* 3R-ZrCl2: PBEsol, with HSE06's band energies ab-plane electron mobility μe for tetragonal, trigonal or hexagonal symmetry 100 cm²/Vs, electron weighted mobility μw (mobility × DOS mass^(3/2)) 250 cm²/Vs